{"compound": "α-cristobalite SiO₂(101) slab with 4.9 single Si–OH groups per square nanometer of surface", "system": "reaction Ge-O-H* + Sn(NMe2)4 → Ge-O-Sn(NMe2)3* + HNMe2 (next cycle's ligand exchange; following O-H* + GeCl4 → O-GeCl3* + HCl and then O-GeCl3* + H2O → O-GeCl2(OH)* + HCl and then O-GeCl2(OH)* + H2O → O-GeCl(OH)2* + HCl and then O-GeCl(OH)2* + H2O → O-Ge(OH)3* + HCl; the grafted Ge is bonded to one O of the surface), 1.63 nm² surface cell", "method": "r2SCAN+rVV10", "remark": "this method missed its lab check on barriers; a lower path may exist", "reaction barrier with respect to the adsorbed initial state [eV]": 0.40, "energy of the transition state with respect to the infinitely separated reactants [eV]": -1.25, "reverse activation barrier Ea,r with respect to the adsorbed products [eV]": 0.82, "effective barrier with desorption included (largest climb from any state to a later one along the reaction path) [eV]": 0.91}
{"compound": "otherwise H-covered Ge(110)", "system": "reaction AlCl3(g) → AlCl2* + Cl* (dissociative adsorption) at two bonded surface atoms (bare Ge and bare Ge), 1.36 nm² cell", "method": "rev-vdW-DF2//r2SCAN+rVV10", "remark": "r2SCAN+rVV10 missed its lab check on barriers", "energy barrier measured from the adsorbed state [eV]": 0.24, "TS energy vs. separated reactants [eV]": -1.02, "reverse activation energy [eV]": 0.01}